First-principles data

Crystal	Case	Theory	Remark	Result
P substituting for Mo at the tetragonal MoSi2(110)/N-terminated WC-type TaN(0001) coincidence interface	substituting on the most compressed Mo site, one solute atom per 0.71 nm², matched at 4:9 surface cells, rotated by 0.1°, TaN strained by 2.8% and 2.5%	DFT (r2SCAN)	not checked against measurements; an idealized interface, with no sites tried inside the TaN	segregation energy from a substitutional site in bulk MoSi2 (negative if bound) -5.22 eV
substitutional Cu on a Si site at the tetragonal MoSi2(110)/bcc Ta(110) coincidence interface	most open Si site substituted, 1 solute/1.06 nm², supercell of 3:7 surface cells, relative rotation 24.7°, strain in Ta 1.4% and -3.1%	DFT (r2SCAN)	not checked against measurements; an idealized interface, with no sites tried inside the Ta	segregation energy from a substitutional site in bulk MoSi2 (negative if bound) -0.22 eV
Cu substituting for Si at the coincidence interface of tetragonal MoSi2(110) with O-terminated α-quartz SiO2(0001)	substituting on the most compressed Si site, one solute atom per 1.59 nm², matched at 9:7 surface cells, rotated by 19°, SiO2 strained by 4.4% and 4%	DFT (r2SCAN)	not checked against measurements; an idealized interface, with no sites tried inside the SiO2; the partner has distorted	segregation energy from a substitutional site in bulk MoSi2 (negative if bound) 1.72 eV
B replacing Si at the coincidence heterointerface of the tetragonal polymorph of MoSi2, (110) face, and the N-terminated (111) face of TiN	one solute per 0.71 nm² of interface, lattice-matched at 4:9 surface cells with a 0.1° twist, mismatch strain of 0.9% and 0.6% taken up by TiN	RPBE	not checked against measurements; an idealized interface, with no sites tried inside the TiN; the solute relaxes over 1 Å off that site	segregation energy from a substitutional site in bulk MoSi2 (negative if bound) (most stable site) -0.94 eV
Co substituting for Si at the (114)[1-10] symmetric tilt grain boundary in C11b MoSi2	substituting on the most open Si site, one solute atom per 0.81 nm²	DFT (r2SCAN)	not checked against measurements	segregation energy from a substitutional site in bulk MoSi2 (negative if bound) -1.10 eV